First-principles data

orthorhombic PtSi(011) with a η′-Cu₆Sn₅(001) overlayer was studied in r²SCAN+rVV10, where its ideal work of separation (W_sep) equals 2.10 J m-2, its minimum interfacial distance equals 2.38 Å and its CPD equals -0.534 eV.